Calculated properties

## film of Sn(100) on CoGe2(111), fit 3
r2SCAN+rVV10 results
W_sep: 1.43 J/m^2
d_min (film–substrate): 2.65 Å
contact potential difference V_CPD: -0.549 eV

## Fm-3m Ag(100) on P-3m1 SrZn2P2(0001)
r2SCAN+rVV10 results
d_min (film–substrate): 2.55 Å
interface dipole Δ: 0.168 eV